[r²SCAN+rVV10] tetragonal-phase (P4mm) PbTiO3(001) with RuO2-terminated SrRuO3(001) top and bottom contacts shorted together, 17 cation planes thick, ending in PbO, cubic perovskite SrRuO3 strained to fit the film, abrupt single-domain model, with La in place of all the outermost cations at its top interface, polarized away from the top interface (remark: not checked against measurements): out-of-plane strain in the film's middle (relative to the bulk at the same in-plane lattice) = -1.6 %, mean out-of-plane polar cation-anion offset in the bulk = 0.41 Å
[r²SCAN+rVV10] wurtzite ZnO(0001) capacitor with shorted NiAl(110) electrodes, 8 cation planes thick, CsCl-type NiAl strained to fit the film, abrupt single-domain model (remark: not checked against measurements): out-of-plane strain in the film's middle (relative to the bulk at the same in-plane lattice) = 0.3 %, mean out-of-plane polar cation-anion offset in the bulk = 0.63 Å
[r²SCAN+rVV10] short-circuited Re/wz-ZnO/Re heterostructure with all layers (0001)-oriented, 8 cation planes thick, hcp Re strained to fit the film, single domain (remark: not checked against measurements; an interface reacted): out-of-plane strain in the film's middle (relative to the bulk at the same in-plane lattice) = 0.3 %
[r²SCAN+rVV10] zero-bias junction of w-ZnO(0001) with O-terminated IrO2(101) on both sides, 8 cation planes thick, rutile IrO2 strained to fit the film, abrupt single-domain model (remark: not checked against measurements): out-of-plane strain in the film's middle (relative to the bulk at the same in-plane lattice) = -0.4 %, mean out-of-plane polar cation-anion offset in the bulk = 0.63 Å
[r²SCAN+rVV10] a shorted capacitor of wurtzite ZnO (0001) between Mo-ended MoN(0001) electrodes, 8 cation planes thick, NiAs-type MoN strained to fit the film, single domain (remark: not checked against measurements; an interface reacted): out-of-plane strain in the film's middle (relative to the bulk at the same in-plane lattice) = 0.1 %
[r²SCAN+rVV10] Mo(110)/w-Zn0.67Mg0.33O(0001)/Mo(110) capacitor in short circuit, 8 cation planes thick, ordered alloy with zigzag chains of the rarer cation, bcc Mo strained to fit the film, single domain (remark: not checked against measurements; the electrode is strained by up to 5.3%; an interface reacted): out-of-plane strain in the film's middle (relative to the bulk at the same in-plane lattice) = 0.3 %
[r²SCAN+rVV10] KNbO3(001) thin-film capacitor (polar tetragonal P4mm phase) with Ni-terminated NiAl(001) electrodes at zero bias (short circuit), 16 cation planes thick, ending in NbO2 below and KO above, CsCl-type NiAl strained to fit the film, abrupt single-domain model, polarized toward the top interface (remark: not checked against measurements): out-of-plane strain in the film's middle (relative to the bulk at the same in-plane lattice) = -0.1 %, mean out-of-plane polar cation-anion offset in the bulk = 0.14 Å
[r²SCAN+rVV10] short-circuited stack of SrO-terminated SrRuO3(001) bottom electrode, tetragonal P4mm BaTiO3 (001) film and Ir(001) top electrode, 17 cation planes thick, ending in TiO2, cubic perovskite SrRuO3 and fcc Ir strained to fit the film, abrupt single-domain model, polarized away from the top interface, reached by spontaneous reversal from the opposite polarity (remark: not checked against measurements): out-of-plane strain in the film's middle (relative to the bulk at the same in-plane lattice) = -0.3 %, mean out-of-plane polar cation-anion offset in the bulk = 0.14 Å
[r²SCAN+rVV10] Mo(110)/w-ZnO(0001)/Mo(110) capacitor in short circuit, 8 cation planes thick, bcc Mo strained to fit the film, single domain (remark: not checked against measurements; an interface reacted): out-of-plane strain in the film's middle (relative to the bulk at the same in-plane lattice) = 0.1 %
[r²SCAN+rVV10] tetragonal-phase (P4mm) KNbO3(001) with NbO2-terminated SrNbO3(001) top and bottom contacts shorted together, 17 cation planes thick, ending in KO, cubic perovskite SrNbO3 strained to fit the film, started as one domain, polarity named as it started (remark: not checked against measurements; the film split into two opposed domains, so its polarization and field are only means): out-of-plane strain in the film's middle (relative to the bulk at the same in-plane lattice) = -0.9 %